{"compound": "Ga₄InSb₅", "space_group": "R3m", "method": "PBE", "E_f [eV/atom]": -0.16}
{"compound": "Ga₂InSc₂N₅", "space_group": "R3m", "method": "PET-OMat-S (machine-learned potential)", "remark": "without LO-TO splitting", "highest-frequency Γ mode without LO–TO splitting [cm⁻¹]": 643}
{"compound": "Cd2InO", "space_group": "Cmcm", "method": "MACE-MPA-0 (machine-learned potential)", "wavenumber of the lowest-lying optical phonon at the Brillouin zone centre (negative if imaginary) [cm⁻¹]": 10.56}
{"compound": "cubic aluminum antimonide", "method": "r2SCAN", "ε(0)": 11.5, "experiment": "static permittivity = 11.63 (cubic)"}
{"compound": "Ga7P2As5", "space_group": "R3m", "method": "PET-OMat-S (machine-learned potential)", "elastic stiffness c44 [GPa]": 35.48, "ν (Hill average)": 0.237, "hardness (Vickers, empirical estimate) [GPa]": 6.106, "longitudinal wave speed c_L in a polycrystal [km s⁻¹]": 4.957, "transverse elastic wave velocity in the polycrystal [km s⁻¹]": 2.909, "θ_D from elastic constants [K]": 337.8}
{"compound": "NbHf₄", "space_group": "P-3m1", "system": "under 1 GPa pressure", "method": "PBE", "electronic density of states near the Fermi level (within about 0.2 eV) [states/eV per atom]": 0.864}
{"compound": "Mg2Cr3CoO8", "space_group": "C2/m", "method": "r2SCAN", "net spin moment [μB/atom]": 0.21}
{"compound": "Cr5Tl7O12", "space_group": "C2/m", "method": "PBE+U", "net spin moment [μB/atom]": 0.62}